Calculated properties

Calculations on a GeInNaO4(010) slab (Pnma, orthorhombic) with r2SCAN+rVV10 yield a semilocal ionization energy of 6.82 eV and an electron affinity (semilocal DFT) of 3.83 eV.
With r2SCAN+rVV10, we obtain for HRh3Ti (Pm-3m, cubic) a ΔE_f of -0.58 eV/atom.